At the HSE06 ΔSCF on r2SCAN+rVV10 geometries level, an F atom (bonded to S; one of 5 alike) of intact adsorbed SF6 on clean (1̄11) face of ZrO₂ in the monoclinic phase (adsorbed at an areal density of 0.75/nm²) (remark: not checked against measurements; less sure, as electrons probably drifted into a level that the hole pulls down) shows a F 1s binding energy shift relative to F bonded to S in gas-phase SF₆ of -0.34 eV.